DFT results

1. H-Si(110) with one Si-H bond on each topmost Si atom, recoil ejection of SiH from the surface, kick 25° from the outward normal at a random open azimuth to the group SiH as a whole, which has 3 Si-Si bonds to the surface and whose Si lies 1.22 Å below the highest atom, 1.25 nm² cell at 0 K: PBEsol on r2SCAN geometries (remark: the same calculation in r2SCAN missed its lab check on differences between elements' cohesive energies) frozen-atom removal energy (to take neutral SiH far away with every atom frozen) 7.33 eV